DFT results

r2SCAN+rVV10 run on AgBa2CuP2 (No. 187) finished: mean atoms-in-molecules (AIM) charge on Ba = 1.32 e, mean atoms-in-molecules (AIM) charge on Cu = 0.00 e, mean atoms-in-molecules (AIM) charge on Ag = -0.17 e, mean atoms-in-molecules (AIM) charge on P = -1.23 e
r²SCAN run on Fe4Pd15Pt (No. 123) finished: absolute local spin moment on Fe including SOC = 3.57 μ_B, absolute local spin moment on Pt including SOC = 0.19 μ_B, total spin magnetic moment with spin-orbit coupling = 19.12 μB per formula unit